PET-MAD-S 1.6 (machine-learned potential) gives InGaSb2 (P3m1) (under biaxial strain of -3% in the (10-10) plane, other dimensions fixed) a total energy per atom referenced to zero strain of 20.58 meV atom⁻¹ and a ⟨σ_∥⟩ (tension positive) of -3.689 GPa.

DFT-PBE predicts that Ba2ZrPbO6 (Fm-3m) (under biaxial strain of -3% in the (001) plane, other dimensions fixed) has a total energy per atom referenced to zero strain of 30.77 meV atom⁻¹ and a ⟨σ_∥⟩ (tension positive) of -11.23 GPa.

SevenNet-0 (machine-learned potential) predicts that R-Nb2O5 (C2/m) (-2% biaxial strain in the (001) plane) has a total energy per atom referenced to zero strain of 12.07 meV atom⁻¹ and a ⟨σ_∥⟩ (tension positive) of -6.438 GPa.

PET-OMat-S (machine-learned potential) predicts that FeCoB (Ima2) (-1% (001) biaxial strain) has a total energy per atom referenced to zero strain of 2.438 meV atom⁻¹ and a ⟨σ_∥⟩ (tension positive) of -4.422 GPa.

PET-MAD-S 1.6 (machine-learned potential) gives Pt2Si3 (P63/mmc) (+2.4% biaxial strain in the (0001) plane) a total energy per atom referenced to zero strain of 14.21 meV atom⁻¹ and a ⟨σ_∥⟩ (tension positive) of 5.767 GPa.

MACE-MPA-0 (machine-learned potential) gives BaSrTi2O6 (Cm) (+3% (001) biaxial strain) a total energy per atom referenced to zero strain of 7.957 meV atom⁻¹ and a ⟨σ_∥⟩ (tension positive) of 3.239 GPa.

HSE03 gives ScInN2 (R-3m) (uniaxial ε_[0001] = -4.5%, ε_⊥ = 0) (remark: doubtful: it includes the strain energy of another functional's geometry) a total energy per atom referenced to zero strain of 36.82 meV atom⁻¹.

DFT (LDA) gives WMoS2Se2 (P-6m2) (under biaxial strain of +3% in the (0001) plane, other dimensions fixed) a total energy per atom referenced to zero strain of 25.70 meV atom⁻¹ and a ⟨σ_∥⟩ (tension positive) of 7.431 GPa.

PET-OMat-S+D3(BJ) (machine-learned potential) predicts that a 2D sheet of Bi4Sb2Te9 (biaxial in-plane strain ε = +1%) has a total energy per atom referenced to zero strain of 1.283 meV atom⁻¹ and an average in-plane stress (tensile positive) of 0.629 N/m.

SevenNet-0 (machine-learned potential) gives CuMnO2 (P-1) (uniaxial ε_[001] = +3%, ε_⊥ = 0) a total energy per atom referenced to zero strain of 9.832 meV atom⁻¹ and an axial stress under uniaxial loading (tensile positive) of 8.788 GPa.

DFT-PBE predicts that BaScInSi2 (Cmmm) (+2.4% (001) biaxial strain) (remark: doubtful) has a total energy per atom referenced to zero strain of 3.928 meV atom⁻¹.

MACE-MPA-0+D3(BJ) (machine-learned potential) predicts that Al2PAs (P3m1) (+1.5% (0001) biaxial strain) has a total energy per atom referenced to zero strain of 5.387 meV atom⁻¹ and a ⟨σ_∥⟩ (tension positive) of 2.655 GPa.

PET-OMat-S (machine-learned potential) predicts that zinc-blende SiSn (uniaxially strained by +2% along [111]) has a total energy per atom referenced to zero strain of 3.419 meV atom⁻¹ and an axial stress under uniaxial loading (tensile positive) of 1.970 GPa.

PET-OMAD-S+D3(BJ) (machine-learned potential) gives Cs2PbSnCl6 (P4/m) (uniaxial ε_[110] = -3%, ε_⊥ = 0) a total energy per atom referenced to zero strain of 4.005 meV atom⁻¹ and an axial stress under uniaxial loading (tensile positive) of -1.339 GPa.

DFT-PBE predicts that PbSiGe2 (Pmm2) (uniaxially strained by +4.5% along [100]) has a total energy per atom referenced to zero strain of 11.67 meV atom⁻¹ and an axial stress under uniaxial loading (tensile positive) of 2.987 GPa.

GFN1-xTB (tight binding) gives Ga2AlP3 (C222) (-1.5% biaxial strain in the (010) plane) a total energy per atom referenced to zero strain of 3.368 meV atom⁻¹ and a ⟨σ_∥⟩ (tension positive) of -1.669 GPa.

DFT-PBEsol predicts that HgZnS2 (P3m1) (+2% (11-20) biaxial strain) has a total energy per atom referenced to zero strain of 5.699 meV atom⁻¹ and a ⟨σ_∥⟩ (tension positive) of 2.138 GPa.

Buckingham (force field) gives TiO2 (P3121) (under biaxial strain of +3.6% in the (0001) plane, other dimensions fixed) a total energy per atom referenced to zero strain of 25.29 meV atom⁻¹ and a ⟨σ_∥⟩ (tension positive) of 4.977 GPa.

PBE+D3 predicts that Sb2Se2Te (R-3m) (+3% (0001) biaxial strain) has a total energy per atom referenced to zero strain of 12.30 meV atom⁻¹ and a ⟨σ_∥⟩ (tension positive) of 2.204 GPa.

GFN1-xTB (tight binding) predicts that Ru (+1% (0001) biaxial strain) has a total energy per atom referenced to zero strain of 4.129 meV atom⁻¹ and a ⟨σ_∥⟩ (tension positive) of 4.395 GPa.

DFT-PBE gives A-type Y2O3 (P-3m1) (+2% biaxial strain in the (11-20) plane) a total energy per atom referenced to zero strain of 6.226 meV atom⁻¹ and a ⟨σ_∥⟩ (tension positive) of 3.747 GPa.

DFT (LDA) predicts that wurtzite SiGe (P63mc) (+3.6% biaxial strain in the (0001) plane) has a total energy per atom referenced to zero strain of 33.24 meV atom⁻¹ and a ⟨σ_∥⟩ (tension positive) of 6.650 GPa.

PET-OMat-S (machine-learned potential) gives Ba3Cd2Sb4 (C2/m) (uniaxially strained by +2% along [010]) a total energy per atom referenced to zero strain of 1.511 meV atom⁻¹ and an axial stress under uniaxial loading (tensile positive) of 0.693 GPa.

PET-OMat-S (machine-learned potential) gives MgCdTe2 (R3m) (-2% (0001) biaxial strain) a total energy per atom referenced to zero strain of 5.445 meV atom⁻¹ and a ⟨σ_∥⟩ (tension positive) of -1.273 GPa.